[HSE06 (33% exact exchange in cubic BN) defect energies in mass action] boron-doped diamond (C) with [B] = 10^20.27 cm⁻³ grown at 1700 °C (remark: an upper limit): compensating charge density (log10 of the value in cm⁻³) = 12
[DFT-r2SCAN] GaN: the GaN(10−10) surface with 2 O and 1 H added, and 1 N removed, structure b116f8: energy referenced to the starting point = -0.53 eV
[DFT-r2SCAN] Nd3CuAl5 (space group Imma): E_form = -0.50 eV/atom
[DFT-PBE] SrRu2Ge2 (space group I4/mmm): ρ = 7.36 g cm⁻³, energy above the convex hull of competing phases = -123 meV atom⁻¹, energy of cohesion = 4.99 eV/atom, density of states at the Fermi energy = 0.40 per eV per atom